HSE06 predicts that a Mg–C defect pair (Mg_Al–C_Al) in alpha-Al₂O₃ (lowest-energy structure taken separately for each charge) (remark: the supercell may bias an open shell's anisotropy; not checked against measurements) has a slope of the formation energy with tensile biaxial strain in the (001) plane (charge -1, Fermi level at the valence band top) of -46 meV/%, a slope of the formation energy with tensile strain under uniaxial stress along [100] (charge -1, Fermi level at the valence band top, minimum over orientations) of -25 meV/% and a slope of the formation energy with tensile strain under uniaxial stress along [100] (charge -1, Fermi level at the valence band top, maximum over orientations) of 0 meV/%. r2SCAN predicts that an O atom (bonded to 2 Ga and 1 Zn at 1.81 to 1.95 Å) in amorphous In-Ga-Zn oxide (In:Ga:Zn = 1:4:1) (defect-free, quenched sample 8) (remark: such values missed their lab check; a learned potential made the glass) has a quadrupole coupling C_Q of ¹⁷O of 3.88 MHz and a field-gradient asymmetry η of 0.89. r2SCAN with a full core hole predicts that an O atom (neighbours Ga at 1.96 Å (which has 5 O), In at 2.16 Å (6 O), In at 2.21 Å (6 O), In at 2.26 Å (5 O)) in melt-quenched amorphous InGaZnO₄ (quench rate 3 K/ps) (pristine, quenched model 6, 1 eV broadening, energies calibrated against the measured ZnO peak) (remark: not checked against measurements; a learned potential made the glass) has a peak cross-section of the O K-edge absorption (1st of 3 peaks) of 1.31 Mb, a peak cross-section of the O K-edge absorption (2nd of 3 peaks) of 0.77 Mb and a peak cross-section of the O K-edge absorption (3rd of 3 peaks) of 0.62 Mb. harmonic transition-state theory on rev-vdW-DF2 predicts that the reaction Ir(C2H4)2(Cp)* → Ir(cyclo[CCHCHCHCH])(C2H4)2* + H* on Ir(211) precovered with 7.7 O per nm² (1.82 nm² surface supercell) (remark: this method missed its lab check on clean surfaces' barriers; any barrier to entering the layer is left out; may be too fast, as any rise to the separated fragments isn't counted) has a log10 of the reaction probability per collision from the gas (300 °C, if the layer doesn't block it) of 0.0. r2SCAN+rVV10 gives wurtzite-type GaN with zinc substituted on 25% and germanium on 25% of the cation sites (zero stress, one Ga₂₄Zn₁₂Ge₁₂N₄₈ special quasirandom structure (SQS)) (remark: not checked against measurements) a static permittivity perpendicular to c (at fixed strain) of 10.44 and a static permittivity along c (at fixed strain) of 11.29. HSE06 predicts that a Ni-on-Mg substitution in MgO (net spin moment: 1 μB for charge +1, 2 μB for charge 0) (remark: such values missed their lab check) has an emission width at 0 K (electron capture at charge +1) of 0.80 eV. HSE06 gives a P–Mg defect pair (P_N–Mg_Ga) in GaN (charge 0, spin 1/2, about C3v symmetry, nucleus: Mg with 3 N at 1.99 Å and 1 P at 2.49 Å, part of the defect, 2.49 Å from the atom with the most spin) (remark: the isotropic part lacks core polarization) an isotropic ²⁵Mg hyperfine coupling a of 6.54 MHz and an axial ²⁵Mg hyperfine coupling b (A∥ = a + 2b) of -1.75 MHz. rev-vdW-DF2 predicts that the HCHO* → HCO* + H* step on the (0001) facet of Ru precovered with 0.6 p-cymene per nm² (1.59 nm² cell, cymene: p-cymene) (remark: this method missed its lab check on clean surfaces' barriers; any barrier to entering the layer is left out) has an energy of the transition state relative to the gas-phase reactant of -1.33 eV. PBE0-D3(BJ) on r2SCAN+rVV10 geometries predicts that one HF molecule in amorphous GeSe2 (at one cell's lowest site, centred 3.08 Å from the nearest atom of the undisturbed glass, closest contact H to Se 2.29 Å) (remark: not checked against measurements; a learned potential made the glass) has a solution energy (from the free gas, negative if bound) of -0.39 eV. r2SCAN predicts that wurtzite ZnO with Ca on 25% of the cation sites ((0001) film at +3% biaxial strain, one quasi-random Zn36Ca12O48 cell) (remark: not checked against measurements) has an electromechanical coupling kt² of 25.0 %. PBEsol gives a 3-atom Re cluster on bare RuAl(110) (lowest flat-lying form) a shortest Re-Re distance within the cluster of 2.34 Å, a shortest distance to a surface Ru atom of 2.34 Å, a net Bader charge on the cluster of -0.79 e, a net Hirshfeld spin moment on the cluster of 0.5 μB and an adhesion energy against the free cluster frozen in this shape (positive if bound) of 13.36 eV. r2SCAN predicts that a silicon monovacancy near the interface of HfSiO₄ with the (001) face of silicon (4.6 Å into the silicon beneath its HfSiO₄-covered top (001) surface (interface 1), position bonded to 4 Si) (remark: one site in one model; one charge is only metastable; a nearby site is lower; a lower state of another sort isn't counted; not converged with the cell's size; the same calculation in HSE06 missed its lab check) has a transition level above valence band of Si (+2/+1) of -0.28 eV, a transition level above valence band of Si (+1/0) of -0.05 eV and a transition level above valence band of Si (-1/-2) of 0.82 eV.